RuAl intermetallic in Pm-3m, No. 221, F randomly substituted for Ru, 24% of Ru sites, equivalent to 11.8 per 100 total lattice sites
functional: DFT-PBEsol
remark: the lattice partly rebuilt itself on relaxing
typical distance from F to the nearest F: 2.36 Å
typical distance from F to the nearest Ru: 2.43 Å
typical distance from F to the nearest Al: 1.88 Å
typical distance from Ru to the nearest Ru: 2.91 Å
typical distance from Ru to the nearest Al: 2.51 Å
typical distance from Al to the nearest Al: 2.87 Å